{"formula": "an O vacancy near the interface of amorphous HfO2 on amorphous InGa3Zn2O8", "case": "0.7 Å into the amorphous InGa3Zn2O8 from interface 1, total charge +2, reaction: H in the O vacancy + H on a nearby anion → the vacancy + H2", "xc": "HISS", "remark": "one path at one site in one model; the H2 is bound to the site; the end is hardly a minimum; the reactants have a lower arrangement; not checked against measurements", "reaction energy (final less initial state) [eV]": 1.24}
{"formula": "methylated amorphous SiO2 with 2.8 Si-CH3/nm² and 1.4 OH/nm² (model of SiOCH)", "case": "Si2H6 adsorbed, 1.45 nm² cell, gas at 10 Pa", "xc": "transition-state theory on ωB97M-V//r²SCAN+rVV10", "remark": "not checked against measurements; one patch of a glass that a learned potential made; the slab may have a lower form", "log10 of the equilibrium fractional coverage by the intact molecule, ignoring reactions (250 °C)": -7.3}
{"formula": "RuCp2 adsorbed on bare monoclinic HfO2(001)", "case": "coverage 0.95 per nm², intact", "xc": "r²SCAN+rVV10", "remark": "the surface is metastable, as it has a lower form; a bond of the surface opens", "net Bader charge on the adsorbate [e]": 0.09, "vacuum level shift on adsorption [eV]": -1.14}
{"formula": "NH2/ScSi(010) adlayer (Sc/Si-terminated substrate, cell axes c < a < b)", "case": "1.16 nm² cell", "xc": "RPBE//rev-vdW-DF2", "remark": "not checked against measurements", "mean formation energy per adsorbate (0.9 per nm², against NH3(g) and H2(g)) [eV]": -1.01, "mean formation energy per adsorbate (3.4 per nm², against NH3(g) and H2(g)) [eV]": -1.00, "mean formation energy per adsorbate (5.2 per nm², against NH3(g) and H2(g)) [eV]": -0.83, "mean formation energy per adsorbate (6.9 per nm², against NH3(g) and H2(g)) [eV]": -0.73}
{"formula": "H_i near the a-HfO2/a-In2O3 interface", "case": "1.7 Å into the amorphous In2O3 from interface 2, bonded to 1 O at charge +1, bonded to 2 In at charge -1", "xc": "hybrid DFT (HSE06)", "remark": "one site in one model", "net spin moment (charge state +1) [μB]": 0.00, "length of the H atom's shortest bond, to O (charge state +1) [Å]": 0.994, "intrinsic atomic orbital (IAO) charge of the H atom (charge state +1) [e]": 0.36}
{"formula": "gas-phase ion-pair formation e⁻ + CH3C≡CH → CH2C≡CH⁺ + H⁻ + e⁻", "case": "parent molecule: propyne", "xc": "PBE0-D3(BJ)//ωB97X-D3(BJ)", "remark": "not checked against measurements", "thermochemical threshold energy at 0 K [eV]": 11.87}
{"formula": "a-InGaZnO4 at a low density of 4.75 g/cm³", "case": "O atom (bonded to 2 Ga and 1 Zn; 3.52 Å from the defect) at an O vacancy (charge +2; the missing O was bonded to 1 In, 1 Ga and 1 Zn; nearest metals Zn at 1.9 Å, In at 2.2 Å, Ga at 2.5 Å, Ga at 3.2 Å and Ga at 3.3 Å)", "xc": "LAK on r²SCAN geometries", "remark": "such values missed their lab check; a learned potential made the glass", "quadrupole coupling C_Q of ¹⁷O [MHz]": -4.68}
{"formula": "gaseous Ta(NtBu)(NEt2)2", "case": "name: (tert-butylimido)bis(diethylamido)tantalum", "xc": "ωB97M-V without VV10//ωB97X-D3(BJ)", "remark": "not checked against measurements", "mean static electronic polarizability [Å³]": 33.6}
{"formula": "BOF⁻ formation by electron attachment to gas-phase BOF2 with loss of a neutral fluorine atom", "xc": "B2GP-PLYP-D3(BJ)//ωB97X-D3(BJ)", "remark": "not checked against measurements", "thermochemical threshold energy at 0 K [eV]": 3.19}
{"formula": "sinoite (Si2N2O)", "case": "La_i center, in the lowest form on its migration path", "xc": "DFT (r2SCAN)", "remark": "not checked against measurements", "relaxation volume (charge +3, Fermi level at the valence band top) [Å³]": 6.8, "relaxation volume (charge +3, Fermi level at the conduction band bottom) [Å³]": 38.7}
{"formula": "loss of H⁺ and H2O from [Al(C2H5NO2)(OH)(H2O)4]²⁺ to give [Al(C2H4NO2)(OH)(H2O)3]⁺ in aqueous solution", "case": "ligand, in any protonation state: glycinate", "xc": "DLPNO-CCSD(T)/CBS//B3LYP-D4 plus ωB97M-V/SMD solvation with no outer waters and a literature proton hydration energy", "remark": "the same calculation in ωB97M-V/SMD missed its lab check; the method's mean absolute error on like measurements is 4.4 log units", "pKa at 25 °C": -0.5}
{"formula": "Mg and Si co-doped wurtzite AlN (16.7% and 16.7% of cation sites, respectively)", "case": "(0001) film at 0% biaxial strain, one quasi-random Al32Mg8Si8N48 cell", "xc": "DFT (LDA)", "remark": "not checked against measurements", "longitudinal sound speed along c at open circuit [km/s]": 10.55}
{"formula": "Si(001)-(2×1) with all other surface sites capped by H", "case": "reaction SiH3* + H* → SiH2* + H2(g) (elimination from an adsorbed fragment; the group's H leaves with the other site's H) at the two atoms of one dimer (Si-SiH3 and Si-H), 2.36 nm² cell", "xc": "RPBE//r²SCAN+rVV10", "remark": "not checked against measurements", "reaction energy (to the separated products, at the best site found) [eV]": 1.20}
{"formula": "amorphous mixed oxide of indium, gallium and zinc in the atomic proportions 2:1:1", "case": "O atom (bonded to 1 In, 1 Ga and 1 Zn; 3.12 Å from the defect) at an O vacancy (charge +2; the missing O was bonded to 1 In and 2 Ga; nearest metals In at 2.1 Å, Ga at 2.6 Å, Ga at 2.7 Å, Zn at 3.2 Å and In at 3.3 Å)", "xc": "DFT (r2SCAN)", "remark": "not checked against measurements; a learned potential made the glass; without the cell's charged background, about 0.2 eV higher per unit of positive charge; with the core hole its sign may differ", "initial-state O 1s binding-energy shift (relative to its element's mean in the defect-free film) [eV]": -0.15, "initial-state O 1s binding-energy shift (relative to the same atom without the defect) [eV]": -0.28}
{"formula": "Ir5Sc2SiB2", "sg": "P4/mbm, no. 127", "case": "r2SCAN structure", "xc": "DFT (r2SCAN)", "ballistic conductance per area (across the (001) plane) [×10¹⁵ S/m²]": 0.569, "ballistic conductance per area (across the (100) plane) [×10¹⁵ S/m²]": 0.172, "ballistic conductance per area (across the (110) plane) [×10¹⁵ S/m²]": 0.172, "ballistic conductance per area (across the (101) plane) [×10¹⁵ S/m²]": 0.539, "ballistic conductance per area (across the (111) plane) [×10¹⁵ S/m²]": 0.514}
{"formula": "single Nb adatom on a pseudomorphic Nb bilayer on the Mo(110) surface", "xc": "r²SCAN+rVV10", "remark": "functionals disagree on its spin; the added element's arrangement is assumed", "distance to the nearest Nb atom (at its lowest site) [Å]": 2.57, "height above the clean surface's outermost atom (at its lowest site) [Å]": 1.92, "Bader charge (at its lowest site) [e]": -0.01, "magnitude of its Hirshfeld spin moment (at its lowest site) [μB]": 1.35}